Within DFT-PBEsol, the (100) surface of IrCoSi2 in P21 (4.6 Å film) is found to have a nearest-neighbor distance averaged over all atoms of 2.326 Å, a film thickness (nucleus to nucleus) of 2.945 Å and a closest atom–atom distance of 2.283 Å.
CdZnSeTe(11-20) in R3m (d_slab = 8.8 Å) was studied in DFT-PBE, where its nearest-neighbor distance averaged over all atoms equals 2.543 Å, its film thickness (nucleus to nucleus) equals 7.001 Å and its closest atom–atom distance equals 2.416 Å.